First-principles data

YInSe2 (R3m) by HSE06 (remark: without LO-TO splitting) => top optical phonon 199 cm⁻¹
ScV2N2 (Immm) by MACE-MPA-0 (machine-learned potential) (remark: without LO-TO splitting) => top optical phonon 472 cm⁻¹
SrIrFeB2 (I-4m2) by r2SCAN (remark: without LO-TO splitting) => top optical phonon 666 cm⁻¹
Cu2In (C2/c), +2.4% isotropic strain within the (010) plane by PBEsol (remark: without LO-TO splitting) => top optical phonon 197 cm⁻¹